| formula | case | method | remark | zero-point vibrational energy correction for the pre-reactive complex with respect to the separated molecule and glass [eV] | ZPE correction to ΔE_rxn (relative to the separated gas molecule and glass) [eV] |
|---|---|---|---|---|---|
| GeO₂ in non-crystalline form | reaction Ge-O + HCl → Ge-Cl + H-O of one molecule with one Ge-O bond, one scissile bond of 1.75 Å selected for a low-lying transition state, with 4 O around the target Ge and 2 Ge around the leaving O, whose other bond is at 119° to it | r2SCAN+rVV10 | a learned potential made the glass | 0.05 | 0.14 |